{"compound": "CdCu3Sn2O8", "space_group": "Imm2", "method": "DFT (PBEsol)", "theoretical density [g cm⁻³]": 6.526, "mean nearest-neighbor separation [Å]": 2.018, "lattice constant a [Å]": 5.785, "b lattice parameter [Å]": 6.190, "lattice parameter c [Å]": 9.500, "mean first-shell distance at the Cu site [Å]": 2.112}
{"compound": "Zr₂N₂O", "space_group": "I4/mmm", "method": "DFT (PBEsol)", "remark": "doubtful", "theoretical density [g cm⁻³]": 4.283}
{"compound": "Al₄NP₂Sb", "space_group": "P4̄m2", "method": "r2SCAN meta-GGA", "theoretical density [g cm⁻³]": 3.326, "mean nearest-neighbor separation [Å]": 2.267, "lattice constant a [Å]": 3.821, "lattice parameter c [Å]": 10.45, "avg. NN distance at the Al site (4 neighbors) [Å]": 2.333}
{"compound": "Cd2SSe", "space_group": "R3m", "method": "DFT (PBE)", "theoretical density [g cm⁻³]": 4.996, "mean nearest-neighbor separation [Å]": 2.598, "lattice constant a [Å]": 4.287, "lattice parameter c [Å]": 21.04, "avg. NN distance at the Cd site (4 neighbors) [Å]": 2.628}
{"compound": "Cr₂NiO₃", "space_group": "P3̄m1", "method": "DFT (PBE)", "theoretical density [g cm⁻³]": 5.898, "mean nearest-neighbor separation [Å]": 2.099, "lattice constant a [Å]": 3.083, "lattice parameter c [Å]": 7.203, "avg. NN distance at the Cr site (6 neighbors) [Å]": 2.099}
{"compound": "vacancy-ordered double perovskite Cs₂SnI₆", "system": "+1% strain applied along the [001] axis", "method": "r2SCAN meta-GGA", "theoretical density [g cm⁻³]": 4.570, "mean nearest-neighbor separation [Å]": 3.172, "minimum first-shell distance around I [Å]": 2.883, "longest I bond length in the first coordination shell [Å]": 2.891, "mean ε_trans [%]": -0.305}
{"compound": "Na₂SnHfO₄", "space_group": "Cm", "method": "rev-vdW-DF2", "theoretical density [g cm⁻³]": 5.417, "mean nearest-neighbor separation [Å]": 2.124, "lattice constant a [Å]": 5.884, "b lattice parameter [Å]": 5.594, "lattice parameter c [Å]": 7.585, "β angle of the conventional unit cell [°]": 90.15}
{"compound": "NiMo₂", "space_group": "Fm3̄m", "method": "DFT (PBEsol)", "theoretical density [g cm⁻³]": 9.070, "mean nearest-neighbor separation [Å]": 2.461, "lattice constant a [Å]": 5.683, "avg. NN distance at the Mo site (4 neighbors) [Å]": 2.461}
{"compound": "Mn₂Ta₂O₇", "space_group": "Fd3̄m", "system": "(001) plane strained biaxially by +1.6%", "method": "DFT (PBE)", "remark": "not the ground state", "theoretical density [g cm⁻³]": 6.862, "mean nearest-neighbor separation [Å]": 2.056, "minimum first-shell distance around Mn [Å]": 2.256, "longest Mn bond length in the first coordination shell [Å]": 2.256, "lattice strain Δd/d0 of the (001) planes [%]": -1.057}
{"compound": "Li2Pd3SO8", "space_group": "R-3m", "method": "DFT (PBE)", "theoretical density [g cm⁻³]": 5.137, "mean nearest-neighbor separation [Å]": 1.837, "lattice constant a [Å]": 5.979, "lattice parameter c [Å]": 15.45, "avg. NN distance at the S site (6 neighbors) [Å]": 1.702}
{"compound": "Hg2Be3S2Se3", "space_group": "R3m", "method": "DFT (PBEsol)", "theoretical density [g cm⁻³]": 6.045, "mean nearest-neighbor separation [Å]": 2.261, "lattice constant a [Å]": 3.782, "lattice parameter c [Å]": 48.52, "avg. NN distance at the Be site (4 neighbors) [Å]": 2.253}
{"compound": "Sc2InN3", "space_group": "P-3m1", "method": "DFT (PBEsol)", "theoretical density [g cm⁻³]": 5.859, "mean nearest-neighbor separation [Å]": 2.249}
{"compound": "ZrCuPb", "space_group": "P6₃/mmc", "method": "DFT (PBE)", "theoretical density [g cm⁻³]": 10.07, "mean nearest-neighbor separation [Å]": 2.815, "lattice constant a [Å]": 4.613, "lattice parameter c [Å]": 6.476, "avg. NN distance at the Zr site (12 neighbors) [Å]": 3.117}
{"compound": "BiAlO₃", "space_group": "P6₃/mmc", "method": "r2SCAN meta-GGA", "theoretical density [g cm⁻³]": 7.369, "mean nearest-neighbor separation [Å]": 1.963, "lattice constant a [Å]": 3.504, "lattice parameter c [Å]": 12.04, "avg. NN distance at the Bi site (6 neighbors) [Å]": 2.350, "experiment": "BiAlO3 (perovskite, R3c): density = 8.201 g/cm³ (from unit-cell volume)"}
{"compound": "TaTiN₂", "space_group": "P6̄", "method": "DFT (PBEsol)", "theoretical density [g cm⁻³]": 9.912, "mean nearest-neighbor separation [Å]": 2.042, "lattice constant a [Å]": 5.109, "lattice parameter c [Å]": 5.711, "mean first-shell distance at the Ti site [Å]": 2.095}
{"compound": "SnGeSi₆", "space_group": "Cm", "system": "Cm-ordered, unlike-pair fraction 67%", "method": "DFT (PBE)", "theoretical density [g cm⁻³]": 3.313, "mean nearest-neighbor separation [Å]": 2.416, "lattice constant a [Å]": 13.86, "b lattice parameter [Å]": 7.997, "lattice parameter c [Å]": 9.761, "β angle of the conventional unit cell [°]": 90.13}
{"compound": "Pb₂ZrSnO₆", "space_group": "P4/mmm", "method": "DFT (PBEsol)", "theoretical density [g cm⁻³]": 8.672, "mean nearest-neighbor separation [Å]": 2.207, "lattice constant a [Å]": 4.115, "lattice parameter c [Å]": 8.145, "avg. NN distance at the Zr site (6 neighbors) [Å]": 2.059}
{"compound": "Ag₄OI₂", "space_group": "I4/mmm", "method": "DFT (PBEsol)", "theoretical density [g cm⁻³]": 7.809, "mean nearest-neighbor separation [Å]": 2.439, "lattice constant a [Å]": 4.392, "lattice parameter c [Å]": 15.46, "mean first-shell distance at the Ag site [Å]": 2.267}
{"compound": "ZrSSe", "space_group": "P3̄m1", "method": "PBE+D3(BJ)", "theoretical density [g cm⁻³]": 4.850, "mean nearest-neighbor separation [Å]": 2.598, "lattice constant a [Å]": 3.688, "lattice parameter c [Å]": 11.76, "avg. NN distance at the Zr site (6 neighbors) [Å]": 2.622}
{"compound": "rock-salt ZrN", "space_group": "Fm-3m", "system": "-1% biaxial strain in the (001) plane", "method": "DFT (PBEsol)", "theoretical density [g cm⁻³]": 7.534, "mean nearest-neighbor separation [Å]": 2.253, "minimum first-shell distance around N [Å]": 2.253, "longest N bond length in the first coordination shell [Å]": 2.285, "lattice strain Δd/d0 of the (001) planes [%]": 0.392, "experiment": "unstrained ZrN (fcc, Fm-3m): density = 7.09 g/cm³"}
{"compound": "SrNb₃C₆", "space_group": "R3m", "method": "DFT (PBE)", "theoretical density [g cm⁻³]": 5.698, "mean nearest-neighbor separation [Å]": 1.727, "lattice constant a [Å]": 11.45, "lattice parameter c [Å]": 3.374, "avg. NN distance at the C site (3 neighbors) [Å]": 1.902}
{"compound": "CSi₃", "space_group": "C2", "method": "DFT (PBE)", "theoretical density [g cm⁻³]": 2.647, "mean nearest-neighbor separation [Å]": 1.933, "lattice constant a [Å]": 6.758, "b lattice parameter [Å]": 5.694, "lattice parameter c [Å]": 6.863, "β angle of the conventional unit cell [°]": 113.8}
{"compound": "Ge₅SiN₈", "space_group": "F4̄3m", "system": "+1.5% strain applied along the [001] axis", "method": "DFT (PBE)", "theoretical density [g cm⁻³]": 5.969, "mean nearest-neighbor separation [Å]": 1.901, "minimum first-shell distance around Si [Å]": 1.833, "longest Si bond length in the first coordination shell [Å]": 1.833, "mean ε_trans [%]": -0.418}
{"compound": "NiMnSb", "space_group": "I4̄m2", "method": "DFT (PBEsol)", "remark": "not the ground state", "theoretical density [g cm⁻³]": 7.874, "mean nearest-neighbor separation [Å]": 2.526, "lattice constant a [Å]": 4.141, "lattice parameter c [Å]": 5.791, "avg. NN distance at the Ni site (8 neighbors) [Å]": 2.526, "experiment": "NiMnSb (C1_b half-Heusler, F-43m): density = 7530 kg/m³, or 7.53 g/cm³"}